First-principles data

crystal, space group, system, functional, "surface relaxation Δz of the outer O atoms (relative to the slab center, outward positive) [angstrom]"
Ruddlesden-Popper Sr2SnO4, I4/mmm, "(001) surface, ending in O over Sr", r2SCAN, -0.01